Simulation summary

When RuSiTa [Ima2] (slab: large) is calculated with RPBE, the RPBE E$_{ad}$(OH) is -1.458 eV. When the (20-1) surface of Rb4IrO4 [C2/m] is calculated with RPBE (remark: relaxed again to a c axis 7% longer than its try's), the RPBE E$_{ad}$(OH) is -0.49 eV, the RPBE E$_{ad}$(OOH) is 2.48 eV and the OH adsorption energy minus OOH adsorption energy using the RPBE functional is -2.973 eV. We ran RPBE on Zr7N8 [P-1] and found that its RPBE E$_{ad}$(OH) is -1.18 eV, its RPBE E$_{ad}$(CO) is -0.66 eV and its OH adsorption energy minus CO adsorption energy using the RPBE functional is -0.52 eV. We ran RPBE on the famatinite-type AsCu$_3$Se$_4$(102) surface and found that its RPBE E$_{ad}$(OH) is 0.63 eV, its RPBE ΔE$_{ads}$(*Cl) is 0.27 eV and its RPBE ΔΔE_ads (Cl − OH) is -0.359 eV. When the (100) surface of zircon-type LuVO4 [I41/amd] (slab: large) is calculated with RPBE, the RPBE E$_{ad}$(OH) is 2.23 eV. When the (114) surface of Au7CdAl2 [I4/mmm] is calculated with RPBE, the RPBE E$_{ad}$(OH) is -0.97 eV, the RPBE E$_{ad}$(OOH) is 2.63 eV and the OH adsorption energy minus OOH adsorption energy using the RPBE functional is -3.6 eV. When the Au$_4$Pd$_7$Y(12$\bar{2}$) surface [P$\bar{1}$] is calculated with RPBE, the RPBE E$_{ad}$(OH) is -0.42 eV. We ran RPBE on C54-Si$_2$Ti (slab: large) (remark: −1.18 eV on another face) and found that its RPBE E$_{ad}$(OH) is -0.53 eV. When the (0001) surface of Pd2Te3 [R-3m] is calculated with RPBE, the RPBE E$_{ad}$(OH) is 0.96 eV, the RPBE E$_{ad}$(OOH) is 4.20 eV and the OH adsorption energy minus OOH adsorption energy using the RPBE functional is -3.235 eV. We ran RPBE on the Gd$_6$Zn$_{23}$(110) surface [Fm$\bar{3}$m] and found that its RPBE E$_{ad}$(OH) is -2.12 eV, its RPBE ΔE$_{ads}$(*Cl) is -2.71 eV and its RPBE ΔΔE_ads (Cl − OH) is -0.596 eV. We ran RPBE on the Cu$_6$InO$_8$(111) surface [Fm$\bar{3}$m] and found that its RPBE E$_{ad}$(OH) is 0.97 eV. When the (0001) surface of SbTe [P-3m1] is calculated with RPBE, the RPBE E$_{ad}$(OH) is 1.34 eV. We ran RPBE on a (100) slab of bunsenite (NiO) and found that its RPBE E$_{ad}$(OH) is 0.182 eV. We ran RPBE on the Ge$_2$Ni$_3$Y(11$\bar{3}$) surface [C2/m] and found that its RPBE E$_{ad}$(OH) is -0.79 eV, its RPBE ΔE$_{ads}$(*Cl) is -1.58 eV and its RPBE ΔΔE_ads (Cl − OH) is -0.787 eV. We ran RPBE on InLiMg [P6$_3$/mmc] and found that its RPBE E$_{ad}$(OH) is -1.49 eV and its RPBE ΔΔE_ads (Cl − OH) is -0.297 eV.